Calculations on Rb2K2BeP2 (R3m) with TASK yield an electron effective mass m* of 0.43 m₀. With HSE06, we obtain for Hf2Mo3Pt (R-3m) (on the lattice of Hf2Ta3Pt) (remark: without LO-TO splitting) a highest-frequency Γ mode without LO–TO splitting of 245 1/cm. Calculations on Li2PbGeS3Se (Cm) (-1% biaxial strain in the (010) plane) with r2SCAN yield a computed minimum direct band gap of 2.557 eV. Calculations on B2NP (R3m, no. 160) with LDA (remark: doubtful: it includes the strain energy of another functional's geometry) yield a ΔHf of -0.51 eV atom⁻¹.